First-principles data

According to r2SCAN on r2SCAN+rVV10 geometries, a free-standing (010) film of 3 cation layers cut from polar orthorhombic (Pca21) Hf0.5Zr0.5O2 (polar axis c, Hf and Zr in alternate planes, bare) (remark: not checked against measurements; it may have no barrier to the lower form; only metastable) has an absolute vacuum-level difference between the two surfaces of 0.21 eV.